{"formula": "NiBrCl", "sg": "Pmn21", "xc": "a study of an altermagnet's splitting in HSE06 (with r²SCAN's k-mesh correction)", "remark": "from a coarse k-mesh", "mean altermagnetic splitting in HSE06 [eV]": 0.054}
{"formula": "zirconium silicide (Zr3Si)", "sg": "Pm-3n, #223", "xc": "r²SCAN", "volume [Å³ per atom]": 20.1}
{"formula": "rubidium manganese beryllium arsenide (RbMn2Be2As3)", "sg": "P4mm, #99", "xc": "r²SCAN+rVV10", "volume [Å³ per atom]": 19.9}
{"formula": "sodium yttrium copper selenide (Na2YCuSe3)", "sg": "P6_3/mmc, #194", "xc": "HSE", "volume [Å³ per atom]": 23.9}
{"formula": "SrPdF6", "sg": "R-3m", "xc": "r²SCAN", "bulk modulus [GPa]": 65}
{"formula": "AgSO4 (silver(II) sulphate)", "sg": "Ibam, #72", "xc": "HSE", "largest atomic moment [μB]": 0.51, "magnetisation [T]": 0.00, "lead of parallel spins over the best other order [meV per magnetic atom]": -58}
{"formula": "CsNiBr3 (cesium nickel tribromide)", "sg": "P6_3/mmc, #194", "xc": "r²SCAN+U+rVV10", "formation energy [eV per atom]": -1.27}
{"formula": "Rb2SeCl6", "sg": "Fm-3m", "xc": "HSE", "computed band gap [eV]": 3.12}